DFT results

C10H7Cl2NO (P-1)
functional: r²SCAN+rVV10
electron mass (at 8° from the normal to the ab plane): 5.5 m_e
electron mass (at 8° from [110]): 14 m_e
electron mass (at 10° from [1−10]): 24 m_e